DFT results

| compound | space group | functional | result |
|---|---|---|---|
| triclinic ordered AgHg₀.₁₂₅Cd₀.₃₇₅Zn₁.₅GaS₄ | P1 | r2SCANh | calculated energy gap 2.57 eV |
| α-Zn2V2O7 | C2/c | derived from HSE06, and from the study of doping limits (r2SCAN, against HSE06's band edges) | Fermi energy range ΔEF between the two doping limits 2.61 eV |
| rhombohedral Zr₁₂CuC₈ | R-3m | r²SCAN | volumetric mass density 6.32 g/cm³; E_coh per atom 7.10 eV atom⁻¹; Fermi-level density of states 0.467 per eV per atom |
| NdIr3B2 | P6/mmm | r²SCAN | modulus of rigidity 104 GPa; E 273 GPa |